ωB97X-D3(BJ) gives gaseous Hf(MeCp)(NMe2)3 (name: tris(dimethylamido)(methylcyclopentadienyl)hafnium) a smallest angle subtended at hafnium by two bonded nitrogen atoms of 103 deg and a θ_max(N–Hf–N) of 105 deg.